DFT results

| Formula | Symmetry | Case | Theory | Remark | Result |
|---|---|---|---|---|---|
| Al4GaP2As3 | Cm | - | WC | doubtful: it includes the strain energy of another functional's geometry | formation energy per atom -0.5 eV atom⁻¹ |
| HfTi4C5 | I4/mmm | neutral Ti vacancy (site 2 of 2), 50-atom cell, from the pure elements | PET-OMat-S (machine-learned potential) | doubtful: the cell's symmetry or starting geometry may have kept it from a lower structure | formation energy E_f 8.4 eV |
| Ti5Ga2N3 | R-3m | hafnium atom occupying a titanium lattice site (site 1 of 3), doped with 20% hafnium | LDA | - | DOS near E_F (about ±0.4 eV) 0.462 states/eV per atom |
| Ti3N | R-3c | neutral titanium monovacancy, 32-atom supercell, Ti-rich conditions | PET-MAD-S 1.6 (machine-learned potential) | - | formation energy E_f 3.5 eV |
| Cs3RbSr4Sb4 | I4mm | - | PET-OMAD-S (machine-learned potential) | - | Hill shear modulus 6.43 GPa; Hill-averaged Young's modulus 16.99 GPa; ω_max(Γ) of the simulation cell 148.2 1/cm; formation energy referenced to the P4/nmm phases of RbSrSb and CsSrSb 0.546 meV/atom; Poisson's ratio (Voigt–Reuss–Hill average) 0.321; polycrystalline P-wave velocity 2.469 km s⁻¹ |
| Sr4Zn | I4/m | (101) surface, 14.9 Å film | PET-MAD-S 1.6 (machine-learned potential) | - | γ_surf 0.5 J/m2 |
| ScCo2BSi | I4mm | - | r2SCAN | - | formation energy per atom -0.6 eV atom⁻¹ |
| Pd8Al7Ir | P1 | closely spaced impurity pair | r2SCAN | doubtful: the average over energy may be far from the value at the Fermi level itself, and can even change the other way | DOS near E_F (about ±0.4 eV) 0.344 states/eV per atom |
| Au3Ag8 | - | (100)-oriented slab, film thickness ~9 Å, {510}-oriented with respect to the parent cubic axes, Cu in place of the outermost Ag | HSE06 | - | work function φ 4.3 eV |
| Y6PdCu5 | Cmmm | - | HSE06 | - | theoretical bandgap energy 0.0 eV |
| BaTiP2 | P4/nmm | - | r2SCAN | - | volume per atom 26 A^3/atom |
| TaPdCu4 | F-43m | neutral palladium on the tantalum site, 24-atom host supercell | HSE06 | - | DOS near E_F (about ±0.4 eV) 0.319 states/eV per atom |
| Ca2Ru3CoB4 | P-4m2 | nitrogen atom occupying a boron lattice site (next to 4 Ru), 1/16 substitution | r²SCAN+rVV10 | - | DOS near E_F (about ±0.4 eV) 0.445 states/eV per atom |
| ZrAu2(1 1 0) surface | I4/mmm | 7.5 Å slab | PBEsol | - | γ_surf 1.3 J/m2 |
| Zr2TiN | Immm | (100) surface, 9.9 Å film | r2SCAN | - | DOS near E_F (about ±0.2 eV) 0.827 states/eV per atom |
| Mg5P8 | C2/m | neutral phosphorus monovacancy (site 3 of 3), 26-atom supercell, P-rich conditions | r2SCAN | - | formation energy E_f 1.7 eV |
| TiCoPtAl | I-4m2 | neutral Pt vacancy, 32-atom cell, from the pure elements | HSE06 | doubtful: it includes the strain energy of another functional's geometry | formation energy E_f 3.9 eV |
| CuAlTe2 | I-42d | hafnium atom occupying an aluminum lattice site, doped with 25% hafnium | LAK | - | cell spin magnetic moment 1 μ_B; maximum spin magnetic moment on a single atom 0.603 μ_B |
| FeCo2B(0 1 0) surface | Pnma | 16.3 Å slab | r2SCAN | - | magnetization M 1.4 μB per atom |
| Ba2SeH2 | P-3m1 | (10-11) surface, 10.4 Å film | HSE06 | - | theoretical bandgap energy 2.8 eV |
| SrNiGe2(0 0 1) surface | Cmcm | 6.3 Å slab | r2SCAN | - | γ_surf 1.0 J/m2 |
| V2MnRu3(1 1 0) surface | P4/mmm | 8.5 Å slab | PBEsol | not the ground state | magnetization M 0.6 μB per atom |
| Sc2Ni3Si | P63/mmc | - | r2SCAN | - | volume per atom 14 A^3/atom |
| FeGe2 | I4/mcm | palladium atom occupying a germanium lattice site, 1/16 substitution | r2SCAN | - | DOS near E_F (about ±0.4 eV) 0.463 states/eV per atom; electron spin polarization in an energy window around E_F -19.67 %; cell spin magnetic moment 14.01 μ_B; maximum spin magnetic moment on a single atom 2.081 μ_B |
| Mn7Fe9 | Pm-3m | - | MS-B86bl | - | DOS near E_F (about ±0.4 eV) 0.952 states/eV per atom; electron spin polarization in an energy window around E_F 76.14 %; maximum spin magnetic moment on a single atom 2.489 μ_B |
| Ta2SnO6(1 1 0) surface | C2/m | 3.5 Å slab | HSE06 | doubtful: the cell's symmetry or starting geometry may have kept it from a lower structure | theoretical minimum vertical band gap 3.708 eV |
| SrMg2Rh | R3m | (11-20) surface, 9.2 Å film | r²SCAN+SOC | doubtful: it includes the strain energy of another functional's geometry | γ_surf 0.8 J/m2 |
| LaMoO4 | C2/c | chlorine atom occupying an oxygen lattice site (4-fold site), 1/16 substitution | r2SCAN | - | cell length a 7.224 Å; lattice parameter b 11.75 Å; c 5.182 Å; average distance from the dopant site to its nearest neighbor 2.434 Å; relative change in mean atomic volume 5.213 % |
| CaPtPdAl2 | P4/nmm | neutral aluminum on the platinum site, 40-atom supercell, referenced to the pure elements | HSE06 | doubtful: it includes the strain energy of another functional's geometry | formation energy E_f 2.6 eV |
| RuNi2Ga3(1 0 1) surface | P4/mmm | 8.4 Å slab | PBEsol+DMFT | - | largest lasting magnetic moment of any d shell in the paramagnetic regime 0.158 μ_B; maximum equal-time d-shell moment 1.469 μ_B; quasiparticle mass enhancement 1.275 |
| HfTi2Si2 | P4/mbm | (101) surface, 6.0 Å film | r2SCAN | - | theoretical bandgap energy 0.0 eV |
| Y3Cu2Zn4 | - | (001)-oriented slab, thickness t ≈ 8 Å (ordered-cell indices), Sc substitution at the outermost Y sites | PBEsol | - | mean nearest-neighbour distance 2.589 Å; thickness between the outermost atoms 5.334 Å; minimum distance d_min from a substitution site to any atom in the rest of the slab 2.787 Å |